Relaxed structures from a DFT study of interstitial F near the interface of amorphous HfO2 on amorphous InGaZn4O7

They can include metastable forms and reference structures, such as a clean host or a free molecule. Learned potentials proposed many of the starting structures, and made any amorphous part.

A periodic cell (FGa11Hf40In11O157Zn44, charge -1), relaxed in r2SCAN:
264
Lattice="11 0 0 0 11 0 0 0 26.5684" pbc="T T T"
O 4.38 8.606 0.153
O 10.952 7.116 0.558
O 2.941 6.48 0.67
In 1.47 2.516 0.832
O 6.765 8.955 0.921
O 9.713 9.492 0.878
Zn 0.153 10.779 1.044
Zn 7.335 7.096 1.104
O 6.169 5.538 1.324
Zn 5.909 1.771 1.417
O 1.3 4.474 1.475
Zn 2.849 8.358 1.464
O 1.843 9.947 1.522
O 5.158 10.963 1.531
In 7.984 10.496 1.592
O 10.86 1.571 2.017
Zn 4.424 6.02 1.969
Zn 3.316 0.049 2.149
Zn 10.167 7.929 2.175
O 7.804 1.427 2.321
O 2.627 1.855 2.46
Zn 5.526 9.132 2.503
O 5.419 3.207 2.592
O 8.9 4.117 2.662
Zn 6.924 4.351 2.693
Ga 9.301 2.352 2.766
O 8.425 7.25 2.773
O 4.232 7.792 2.89
Zn 1.481 5.171 3.216
O 3.463 5.4 3.601
O 7.036 9.948 3.582
Zn 0.989 1.831 3.7
In 3.742 3.197 3.729
O 0.119 6.503 3.65
O 10.252 9.168 3.909
O 3.978 10.587 4.012
In 9.045 5.703 4.1
Zn 5.777 0.218 4.395
O 1.723 3.511 4.431
Zn 8.204 8.689 4.443
O 9.957 1.872 4.508
O 7.094 4.875 4.619
Ga 3.604 7.025 4.614
O 2.188 8.357 4.561
Zn 10.14 10.937 4.713
Ga 0.406 7.955 4.763
O 5.033 2.052 5.036
O 1.261 0.292 5.074
Ga 2.732 10.03 5.167
Zn 6.378 3.35 5.469
O 8.273 7.198 5.651
O 5.038 7.367 5.723
O 10.042 4.949 5.838
Zn 1.041 4.682 5.893
Zn 9.556 3.057 6.096
Zn 6.525 6.138 6.085
O 8.886 10.387 6.092
O 2.374 6.095 6.193
O 5.986 10.825 6.398
Ga 1.188 1.344 6.625
O 0.102 7.95 6.574
O 7.765 2.409 6.723
Zn 4.681 1.313 6.777
Zn 5.309 8.949 6.825
Ga 7.672 0.491 6.92
O 0.461 2.988 6.904
O 5.346 4.48 6.863
O 3.262 9.481 6.89
In 9.461 6.577 7.288
O 2.857 1.118 7.371
Zn 3.721 5.337 7.413
Zn 10.18 9.567 7.364
Zn 2.017 7.696 7.532
O 0.112 0.285 7.689
O 7.616 5.547 7.948
In 6.56 3.679 8.432
O 6.284 8.359 8.415
O 5.221 2.022 8.527
Ga 2.673 10.472 8.483
O 7.701 0.26 8.731
Zn 0.657 3.883 8.693
O 10.712 5.579 8.652
O 3.525 6.911 8.713
O 9.393 8.38 8.745
O 2.607 4.175 8.859
O 1.481 9.094 8.884
Zn 3.319 2.396 9.216
Ga 0.241 0.93 9.424
Zn 5.769 0.505 9.582
In 6.738 6.519 9.585
O 4.191 10.271 9.625
Zn 4.582 8.339 9.687
O 2.051 0.835 9.799
O 10.661 2.604 9.764
In 7.729 9.353 9.852
O 5.373 4.939 10.032
In 10.93 8.949 10.306
Zn 8.265 1.361 10.382
O 7.355 3.138 10.397
In 3.328 5.584 10.365
Ga 10.263 5.943 10.363
O 10.096 10.885 10.352
O 8.448 6.13 10.829
O 6.26 8.069 10.937
O 0.561 7.093 11.032
O 6.917 0.002 11.083
O 4.012 2.214 11.084
Zn 5.569 3.397 11.404
In 3.352 0.107 11.545
O 3.788 7.38 11.515
O 9.028 8.862 11.522
Zn 8.463 4.286 11.574
O 10.488 4.588 11.621
Zn 10.746 2.657 11.726
O 1.555 9.998 11.93
O 2.484 4.785 12.102
Zn 2.159 8.208 12.069
O 9.079 1.598 12.197
Zn 9.505 10.646 12.275
Zn 2.676 2.765 12.452
Zn 8.349 7.366 12.557
Ga 5.214 8.03 12.604
O 4.737 9.837 12.602
Zn 0.752 5.731 12.686
Zn 6.429 10.793 12.947
O 0.943 1.97 13.02
O 5.183 4.07 13.22
O 6.576 7.009 13.408
O 3.621 0.991 13.494
O 8.27 4.064 13.49
O 1.547 7.303 13.627
O 6.437 1.659 13.656
Ga 8.191 2.222 13.746
Zn 1.047 10.917 13.744
Zn 3.507 5.032 13.811
O 9.598 6.567 13.864
O 10.252 9.905 13.885
Zn 6.581 5.08 13.993
Zn 10.764 8.043 14.298
O 7.184 9.571 14.285
O 2.924 3.244 14.422
F 0.45 4.754 14.386
O 4.535 8.155 14.587
Zn 4.093 10.302 14.586
Hf 4.761 2.272 14.694
O 2.214 9.78 14.927
O 9.115 1.256 14.956
Hf 1.03 2.732 15.079
Hf 9.315 5.078 15.328
Hf 2.588 7.74 15.367
Hf 8.772 10.255 15.403
O 3.081 5.791 15.526
Hf 6.56 7.813 15.523
O 0.963 0.878 15.608
O 7.344 5.892 15.613
O 10.252 3.292 15.81
O 4.828 0.697 15.989
O 7.862 3.67 16.067
O 5.008 3.785 16.092
O 0.657 7.755 16.087
O 8.469 8.28 16.165
O 10.335 9.884 16.606
O 7.663 0.407 16.69
O 1.859 3.318 16.87
Hf 1.353 10.28 16.894
Hf 8.883 2.171 17.012
O 5.398 6.57 16.987
O 5.873 9.106 16.97
O 9.76 5.91 17.097
O 2.931 8.758 17.145
Hf 3.371 4.658 17.202
Hf 6.594 4.697 17.372
Hf 10.165 7.918 17.456
Hf 5.894 0.062 17.662
O 1.949 0.704 18.108
O 10.159 0.98 18.226
Hf 4.49 7.932 18.162
O 7.376 2.834 18.319
O 10.199 3.483 18.343
O 3.006 6.264 18.427
O 4.905 4.273 18.545
Hf 0.889 2.312 18.55
O 0.505 9.233 18.59
O 7.652 5.837 18.762
O 8.848 8.637 18.943
O 4.703 9.892 18.942
O 7.382 0.157 19.138
O 5.105 1.52 19.207
O 0.192 6.689 19.245
O 2.299 3.824 19.269
Hf 9.525 5.133 19.251
Hf 9.294 10.635 19.526
O 5.611 7.439 19.835
Hf 4.181 3.244 20.121
Hf 1.792 5.675 20.138
Hf 7.189 2.008 20.257
Hf 7.656 7.703 20.284
Hf 1.084 8.839 20.412
O 0.61 2.011 20.541
O 8.54 3.719 20.54
Hf 4.368 10.981 20.548
O 2.391 10.349 20.59
O 2.667 7.563 20.747
O 8.968 1.175 20.786
O 10.89 4.678 20.84
O 8.939 6.434 20.997
O 10.831 10.357 21.016
O 5.883 3.384 21.147
O 3.332 1.676 21.184
O 3.573 5.008 21.238
O 8.324 9.528 21.307
O 6.131 0.546 21.469
Hf 9.967 2.77 21.589
Hf 4.689 7.341 21.677
Hf 1.573 0.761 21.855
O 4.702 9.429 21.868
O 10.951 7.956 22.051
O 6.693 7.977 22.166
O 1.392 5.89 22.364
Hf 10.183 5.895 22.52
O 5.767 5.863 22.661
Hf 6.579 10.039 22.702
O 7.876 2.494 22.753
Hf 9.883 9.843 22.835
O 1.717 3.192 22.93
O 10.818 1.138 22.965
Hf 6.564 4.037 22.985
O 1.565 9.718 22.986
Hf 2.933 4.625 23.167
O 10.292 3.917 23.268
O 3.589 7.285 23.384
Hf 1.557 7.692 23.428
O 8.271 5.453 23.49
O 4.626 3.463 23.646
O 8.278 10.841 23.591
O 2.385 0.961 23.782
O 8.861 8.207 23.762
Hf 7.097 7.066 24.09
O 5.716 0.585 24.262
Hf 0.506 2.464 24.496
O 10.985 6.716 24.496
O 6.053 8.881 24.514
Hf 7.766 1.481 24.668
O 10.752 9.683 24.756
Hf 4.062 1.861 24.861
O 2.475 5.653 24.877
O 7.166 3.551 25.015
Zn 9.117 4.119 24.951
Hf 1.819 10.418 24.99
O 9.54 2.069 25.173
O 5.596 6.111 25.274
O 2.143 8.407 25.261
Hf 3.907 7.155 25.481
O 2.376 2.911 25.555
Hf 9.853 8.088 25.639
O 3.643 0.007 25.782
O 10.973 4.098 25.776
O 8.183 7.007 25.915
O 0.822 0.871 26.058
Hf 5.546 10.17 26.069
O 7.257 0.386 26.349
Zn 5.884 4.387 26.275
O 5.061 2.601 26.407
Hf 1.09 5.644 26.404

A periodic cell (FGa11Hf40In11O157Zn44, charge +1), relaxed in r2SCAN:
264
Lattice="11 0 0 0 11 0 0 0 26.5684" pbc="T T T"
O 4.399 8.605 0.137
O 10.961 7.115 0.562
O 2.949 6.472 0.669
In 1.464 2.521 0.838
O 6.763 8.955 0.939
O 9.715 9.488 0.896
Zn 0.143 10.788 1.045
Zn 7.345 7.102 1.123
O 6.178 5.541 1.317
Zn 5.913 1.788 1.438
O 1.878 9.973 1.391
O 1.288 4.477 1.47
Zn 2.862 8.361 1.451
O 5.184 10.976 1.521
In 7.989 10.498 1.605
O 10.854 1.569 2.02
Zn 4.427 6.01 1.977
Zn 3.327 0.059 2.122
Zn 10.164 7.917 2.186
O 7.795 1.439 2.306
O 2.626 1.854 2.461
Zn 5.528 9.137 2.529
O 5.396 3.239 2.575
O 8.899 4.123 2.676
Zn 6.927 4.361 2.7
Ga 9.297 2.358 2.773
O 8.419 7.253 2.789
O 4.229 7.795 2.878
Zn 1.465 5.175 3.214
O 3.451 5.409 3.608
O 7.043 9.954 3.589
Zn 0.983 1.834 3.707
In 3.726 3.209 3.733
O 0.11 6.507 3.652
O 10.256 9.174 3.915
O 3.986 10.57 3.983
In 9.044 5.708 4.125
Zn 5.779 0.238 4.379
O 1.711 3.519 4.433
O 9.953 1.874 4.512
Zn 8.211 8.698 4.472
O 7.089 4.878 4.619
Ga 3.607 7.035 4.611
O 2.185 8.355 4.561
Zn 10.14 10.94 4.722
Ga 0.4 7.954 4.77
O 5.022 2.057 5.023
O 1.273 0.301 5.083
Ga 2.739 10.031 5.154
Zn 6.366 3.356 5.464
O 8.275 7.196 5.673
O 5.047 7.379 5.71
Zn 1.044 4.686 5.909
O 10.047 4.961 5.866
Zn 9.559 3.066 6.1
Zn 6.527 6.143 6.09
O 8.888 10.384 6.101
O 2.381 6.098 6.236
O 6 10.848 6.381
Ga 1.181 1.353 6.635
O 0.092 7.935 6.578
O 7.763 2.419 6.724
Zn 5.363 8.983 6.739
Zn 4.671 1.311 6.767
Ga 7.685 0.501 6.93
O 0.455 2.996 6.921
O 5.349 4.495 6.857
O 3.291 9.497 6.873
In 9.466 6.572 7.33
O 2.849 1.136 7.399
Zn 3.711 5.298 7.441
Zn 10.195 9.565 7.368
Zn 1.993 7.676 7.531
O 0.099 0.3 7.7
O 7.621 5.534 7.959
O 6.349 8.352 8.348
In 6.585 3.657 8.4
O 5.225 2.024 8.508
Ga 2.659 10.463 8.457
O 7.702 0.275 8.744
Zn 0.631 3.888 8.713
O 10.68 5.574 8.744
O 2.6 4.147 8.847
O 3.498 6.914 8.8
O 9.402 8.393 8.756
O 1.463 9.091 8.84
Zn 3.309 2.362 9.202
Ga 0.227 0.93 9.436
Zn 4.633 8.367 9.44
Zn 5.748 0.535 9.604
In 6.727 6.467 9.594
O 4.189 10.257 9.593
O 2.031 0.778 9.827
O 10.67 2.602 9.815
In 7.717 9.351 9.803
O 5.334 4.901 9.996
In 10.947 8.943 10.31
Zn 8.268 1.368 10.416
O 7.375 3.135 10.387
In 3.275 5.528 10.385
O 10.099 10.878 10.385
Ga 10.268 5.92 10.477
O 8.412 6.129 10.878
O 6.051 8.009 10.858
O 4.053 2.092 11.049
O 0.529 7.114 11.085
O 6.901 10.993 11.084
Zn 5.582 3.348 11.318
O 8.931 8.872 11.522
In 3.298 10.992 11.514
Zn 8.388 4.284 11.657
O 10.397 4.554 11.732
Zn 10.759 2.631 11.778
O 2.283 4.612 12.016
O 3.695 6.925 12.041
O 1.567 9.798 11.951
Zn 2.036 7.951 12.204
Zn 9.417 10.641 12.248
O 9.068 1.613 12.285
Zn 2.729 2.693 12.38
Zn 8.25 7.381 12.544
Ga 5.155 7.957 12.559
O 4.71 9.759 12.581
Zn 6.391 10.791 12.929
O 1.019 1.849 12.98
O 5.177 3.989 13.101
Zn 0.57 5.423 13.064
Zn 3.574 5.174 13.439
O 6.496 7.027 13.44
O 3.645 0.908 13.488
O 8.16 4.121 13.582
Zn 1.059 10.883 13.71
O 6.525 1.613 13.768
O 1.35 7.09 13.804
Ga 8.254 2.289 13.854
O 9.519 6.665 13.862
O 10.19 10.023 13.905
Zn 6.43 5.064 14.059
O 2.973 3.25 14.342
Zn 10.68 8.148 14.252
O 7.131 9.599 14.286
O 10.943 4.262 14.641
Zn 4.061 10.253 14.567
Hf 4.809 2.265 14.677
O 4.475 8.297 14.755
O 2.197 9.713 14.904
Hf 1.176 2.718 15.006
O 9.298 1.548 15.174
O 3.579 5.873 15.2
Hf 9.29 5.272 15.337
Hf 8.7 10.374 15.367
Hf 2.503 7.639 15.461
Hf 6.49 7.865 15.531
O 0.968 0.868 15.595
O 7.279 5.926 15.631
O 4.737 0.703 15.996
O 5.188 3.795 15.965
O 0.511 8.235 16.07
O 8.478 8.385 16.094
O 8.222 3.785 16.247
O 7.475 0.534 16.494
F 1.658 6.021 16.583
O 1.98 3.3 16.801
O 10.116 10.165 16.77
Hf 1.272 10.282 16.86
Hf 3.394 4.829 16.998
O 5.38 6.582 17.034
O 5.893 9.129 17.015
O 9.81 6.059 17.125
Hf 8.722 2.075 17.206
O 2.847 8.715 17.218
Hf 6.607 4.73 17.379
Hf 10.061 8.048 17.466
Hf 5.819 0.094 17.647
O 1.934 0.691 18.092
O 10.284 3.526 18.065
Hf 4.474 7.946 18.211
O 10.163 1.083 18.324
O 7.24 2.879 18.318
O 4.839 4.24 18.406
Hf 0.964 2.341 18.521
O 3.175 6.256 18.548
O 0.319 9.376 18.645
O 7.691 5.819 18.761
O 8.731 8.655 18.921
O 7.507 0.295 18.957
O 4.696 9.907 18.96
O 5.101 1.5 19.204
Hf 9.579 5.121 19.203
O 2.268 3.813 19.301
O 0.303 6.827 19.344
Hf 9.356 10.591 19.55
O 5.64 7.453 19.858
Hf 4.178 3.254 20.043
Hf 1.862 5.686 20.134
Hf 7.195 1.987 20.275
Hf 7.659 7.678 20.31
O 8.644 3.631 20.362
Hf 1.058 8.78 20.389
O 0.611 1.985 20.515
O 2.39 10.318 20.596
Hf 4.352 10.98 20.566
O 8.972 1.128 20.817
O 10.919 4.666 20.775
O 2.701 7.588 20.794
O 8.969 6.386 20.97
O 5.898 3.414 21.084
O 10.861 10.34 21.051
O 3.331 1.686 21.159
O 3.606 4.994 21.238
O 8.346 9.521 21.282
O 6.174 0.519 21.418
Hf 10.002 2.741 21.567
Hf 4.697 7.366 21.689
Hf 1.581 0.74 21.844
O 4.719 9.442 21.897
O 10.963 7.958 22.06
O 6.721 7.979 22.181
O 1.406 5.882 22.351
Hf 10.226 5.894 22.491
O 5.804 5.874 22.646
O 7.888 2.532 22.678
Hf 6.614 10.03 22.696
O 1.725 3.183 22.931
Hf 6.528 4.04 22.948
Hf 9.925 9.852 22.869
O 10.831 1.139 22.962
O 1.556 9.724 23.028
O 10.316 3.919 23.221
Hf 2.939 4.623 23.157
O 3.614 7.263 23.398
Hf 1.585 7.694 23.426
O 8.305 5.454 23.496
O 4.633 3.456 23.624
O 8.303 10.871 23.561
O 2.398 0.953 23.787
O 8.873 8.233 23.777
Hf 7.124 7.074 24.109
O 5.741 0.599 24.23
Hf 0.535 2.456 24.493
O 0.002 6.728 24.486
O 6.094 8.893 24.512
Hf 7.748 1.467 24.66
Hf 4.069 1.855 24.848
O 10.757 9.707 24.796
Zn 9.128 4.111 24.881
O 2.486 5.639 24.873
O 7.168 3.544 24.973
Hf 1.837 10.413 25.03
O 9.53 2.115 25.135
O 5.618 6.104 25.265
O 2.16 8.395 25.262
Hf 3.917 7.134 25.49
O 2.413 2.901 25.567
O 10.995 4.097 25.739
Hf 9.87 8.093 25.652
O 3.679 0.02 25.778
O 8.19 7.02 25.93
O 0.812 0.896 26.048
Hf 5.569 10.163 26.067
O 7.304 0.356 26.318
Zn 5.919 4.4 26.269
O 5.141 2.6 26.382
Hf 1.096 5.645 26.398

A periodic cell (FGa11Hf40In11O157Zn44, charge +1), relaxed in r2SCAN:
264
Lattice="11 0 0 0 11 0 0 0 26.5684" pbc="T T T"
O 4.435 8.594 0.08
O 2.987 6.449 0.628
O 10.975 7.116 0.566
In 1.5 2.549 0.829
O 6.784 8.957 0.917
O 9.727 9.492 0.909
Zn 0.126 10.821 1.04
Zn 7.349 7.1 1.11
O 1.913 9.995 1.19
O 6.184 5.542 1.3
Zn 5.9 1.785 1.444
Zn 2.89 8.369 1.387
O 1.305 4.498 1.466
O 5.194 10.964 1.504
In 7.986 10.503 1.598
O 10.864 1.587 2.013
Zn 4.434 5.997 1.967
Zn 3.332 0.058 2.079
Zn 10.167 7.916 2.194
O 7.8 1.444 2.285
O 2.63 1.846 2.45
Zn 5.534 9.134 2.501
O 5.385 3.244 2.57
O 8.893 4.125 2.655
Zn 6.918 4.355 2.69
Ga 9.297 2.363 2.759
O 8.419 7.253 2.782
O 4.212 7.804 2.837
Zn 1.468 5.18 3.219
O 3.453 5.412 3.592
O 7.03 9.954 3.583
Zn 0.981 1.835 3.7
In 3.729 3.202 3.735
O 0.105 6.508 3.653
O 10.254 9.172 3.918
O 3.95 10.581 3.96
In 9.035 5.7 4.107
Zn 5.748 0.209 4.392
O 1.712 3.515 4.423
Zn 8.194 8.688 4.449
O 9.94 1.875 4.5
O 2.174 8.366 4.534
O 7.083 4.871 4.614
Ga 3.592 7.042 4.584
Zn 10.122 10.943 4.71
Ga 0.398 7.952 4.777
O 5.02 2.05 5.029
O 1.254 0.301 5.074
Ga 2.723 10.037 5.151
Zn 6.365 3.35 5.473
O 8.261 7.195 5.66
O 5.029 7.38 5.686
O 10.034 4.944 5.844
Zn 1.03 4.673 5.898
Zn 9.54 3.051 6.094
Zn 6.506 6.139 6.07
O 8.871 10.394 6.093
O 2.354 6.097 6.19
O 5.965 10.825 6.392
Ga 1.177 1.337 6.634
O 0.093 7.948 6.587
O 7.748 2.407 6.732
Zn 4.67 1.32 6.779
Zn 5.295 8.948 6.805
Ga 7.651 0.488 6.924
O 0.441 2.977 6.914
O 5.346 4.485 6.868
O 3.239 9.485 6.878
In 9.453 6.56 7.291
Zn 10.152 9.562 7.349
O 2.848 1.126 7.387
Zn 3.708 5.327 7.388
Zn 2.006 7.689 7.532
O 0.125 0.257 7.711
O 7.62 5.527 7.96
In 6.571 3.661 8.433
O 6.27 8.349 8.397
O 5.216 2.022 8.534
Ga 2.654 10.469 8.478
O 7.681 0.251 8.736
Zn 0.633 3.875 8.7
O 10.692 5.574 8.679
O 3.528 6.901 8.7
O 9.376 8.386 8.752
O 2.587 4.166 8.855
O 1.498 9.069 8.923
Zn 3.31 2.39 9.202
Ga 0.223 0.93 9.435
Zn 5.77 0.498 9.577
In 6.713 6.507 9.566
Zn 4.562 8.34 9.647
O 4.181 10.274 9.622
O 2.031 0.826 9.812
O 10.625 2.598 9.788
In 7.706 9.344 9.836
O 5.372 4.917 10.042
In 3.327 5.57 10.342
In 10.897 8.948 10.286
Zn 8.276 1.338 10.434
O 7.358 3.101 10.429
Ga 10.226 5.926 10.385
O 10.067 10.908 10.387
O 8.408 6.115 10.845
O 6.235 8.062 10.917
O 3.985 2.213 11.089
O 0.5 7.099 11.071
O 6.922 10.99 11.095
Zn 5.558 3.371 11.402
In 3.325 0.105 11.523
O 3.756 7.364 11.518
O 9.004 8.859 11.532
Zn 8.416 4.278 11.609
Zn 10.679 2.646 11.745
O 10.436 4.58 11.665
Zn 2.116 8.185 12.045
O 1.526 9.989 11.959
O 2.439 4.799 12.076
Zn 9.468 10.609 12.291
O 9.066 1.549 12.363
Zn 2.616 2.79 12.391
Zn 8.315 7.348 12.531
Ga 5.189 8.032 12.558
O 4.719 9.839 12.593
Zn 0.722 5.724 12.692
Zn 6.413 10.792 12.946
O 0.914 1.973 13.014
O 5.138 4.091 13.213
O 6.543 7.054 13.416
O 3.529 0.971 13.5
O 8.204 4.046 13.535
O 6.352 1.684 13.585
O 1.536 7.301 13.647
Zn 1.096 10.928 13.723
Ga 8.106 2.209 13.834
Zn 3.455 5.072 13.773
O 9.559 6.574 13.859
O 10.199 9.893 13.95
Zn 6.522 5.114 13.985
Zn 10.766 8.006 14.295
O 2.884 3.273 14.37
F 0.44 4.79 14.441
O 7.114 9.632 14.38
Zn 4.06 10.283 14.529
Hf 4.699 2.311 14.624
O 4.498 8.169 14.604
Hf 1.009 2.724 15.045
O 2.19 9.79 14.966
O 8.609 1.18 15.274
Hf 9.28 5.079 15.295
Hf 2.583 7.744 15.382
Hf 8.809 10.159 15.413
O 3.077 5.792 15.525
Hf 6.502 7.834 15.527
O 0.864 0.865 15.591
O 7.301 5.916 15.595
O 10.163 3.201 15.655
O 4.796 0.695 15.93
O 4.993 3.756 16.082
O 0.638 7.813 16.104
O 7.873 3.736 16.164
O 8.425 8.271 16.192
O 10.285 9.872 16.707
O 1.847 3.291 16.829
Hf 1.316 10.28 16.891
O 5.384 6.578 17.01
O 5.775 9.12 16.982
Hf 8.936 2.282 17.131
O 9.759 5.891 17.064
Hf 3.374 4.621 17.168
O 2.876 8.749 17.187
O 7.695 0.375 17.279
Hf 6.593 4.776 17.394
Hf 10.171 7.867 17.487
Hf 5.595 0.041 17.634
O 2.047 0.685 18.062
O 10.275 0.981 18.199
Hf 4.423 7.886 18.211
O 10.264 3.494 18.293
O 7.43 2.897 18.398
O 3.008 6.235 18.396
Hf 0.959 2.276 18.528
O 4.921 4.283 18.535
O 7.493 0.072 18.74
O 0.436 9.31 18.714
O 7.69 5.886 18.771
O 8.864 8.645 18.913
O 4.58 9.897 18.964
O 5.125 1.501 19.174
O 2.339 3.812 19.219
Hf 9.566 5.141 19.247
O 0.207 6.665 19.175
Hf 9.561 10.546 19.518
O 5.643 7.487 19.829
Hf 4.2 3.266 20.116
Hf 1.822 5.659 20.115
Hf 7.25 2.111 20.301
Hf 7.704 7.704 20.262
O 0.684 1.996 20.52
Hf 1.191 8.861 20.481
Hf 4.414 0.006 20.593
O 9.018 1.187 20.606
O 8.611 3.762 20.557
O 2.768 7.563 20.659
O 2.446 10.387 20.67
O 10.961 4.667 20.797
O 9.013 6.447 20.971
O 5.913 3.431 21.129
O 10.914 10.389 21.062
O 3.426 1.696 21.238
O 3.562 4.955 21.226
O 8.415 9.555 21.23
O 6.308 0.475 21.276
Hf 10.043 2.753 21.562
Hf 4.752 7.399 21.693
Hf 1.633 0.807 21.927
O 4.774 9.478 21.9
O 0.026 7.96 22.035
O 6.776 8.004 22.14
O 1.436 5.897 22.336
Hf 10.223 5.893 22.512
O 5.811 5.897 22.612
O 7.869 2.488 22.655
Hf 6.701 10.047 22.659
O 10.828 1.157 22.942
O 1.722 3.117 22.879
Hf 9.992 9.85 22.892
Hf 6.595 4.074 22.985
O 1.552 9.713 23.052
O 10.323 3.923 23.227
Hf 2.917 4.572 23.152
O 3.631 7.352 23.377
O 8.312 5.473 23.471
Hf 1.592 7.673 23.475
O 8.362 10.875 23.543
O 4.652 3.488 23.624
O 8.928 8.237 23.755
O 2.384 0.943 23.855
Hf 7.16 7.094 24.089
O 5.778 0.617 24.168
Hf 0.527 2.447 24.513
O 10.994 6.716 24.492
O 6.162 8.914 24.473
Hf 7.783 1.482 24.644
Hf 4.109 1.873 24.848
O 2.473 5.679 24.811
O 10.774 9.725 24.83
Zn 9.163 4.129 24.931
O 7.211 3.556 24.967
O 9.562 2.087 25.138
Hf 1.873 10.401 25.126
O 5.653 6.098 25.223
O 2.149 8.364 25.305
O 2.428 2.951 25.529
Hf 3.954 7.119 25.458
O 0.014 4.106 25.747
Hf 9.883 8.104 25.672
O 3.739 0.024 25.76
O 8.209 7.031 25.912
Hf 5.614 10.16 26.04
O 0.84 0.926 26.068
O 7.326 0.352 26.291
Zn 5.939 4.386 26.264
O 5.137 2.591 26.376
Hf 1.121 5.66 26.392
